First-principles data

- rutile titanium dioxide, molybdenum-on-titanium substitution, charge +1, spin 1/2, about Cs symmetry, nucleus: O with 1 Mo at 1.96 Å and 2 Ti at 1.97 to 2.01 Å, 1.96 Å from the atom with the most spin, mean of 2 alike: r²SCAN on HSE06 geometries (remark: its structure isn't quite that of the measured centre) e²qQ/h for ¹⁷O -1.49 MHz, net spin within the atom's Voronoi cell 0.041 electrons